DFT results

Formula  Case  Functional  Remark  Segregation energy from its most stable site in bulk Ru (negative if bound) [eV]
Y diffusion along the symmetric tilt grain boundary of hcp Ru with boundary plane (10-11) and tilt axis [1-210]  -  r2SCAN  this method missed its lab check  -0.77
In diffusion along the coincidence interface of Ru(0001) with Ti-terminated TiN(111)  matched at 16:13 surface cells, rotated by 13.9°, TiN strained by 0.3% and 0.3%  PBEsol  the same calculation in r2SCAN missed its lab check; an idealized interface  -0.83
Cu diffusion along the coincidence interface of Ru(0001) with bcc Ta(110)  matched at 6:5 surface cells, rotated by 19.5°, Ta strained by 0.2% and -1.8%  r2SCAN  this method missed its lab check; an idealized interface; metastable, as the host can rebuild around the defect  -0.51